First-principles data

Calculations on Sn_C in vanadium aluminum carbide (V2AlC) (space group No. 194) with r²SCAN yield a magnetic moment of Sn of 0 μB, a relaxation volume of 27.2 Å³, a shortest Sn-V distance of 2.36 Å, a shortest Sn-Al distance of 3.01 Å and a shortest Sn-C distance of 3.05 Å.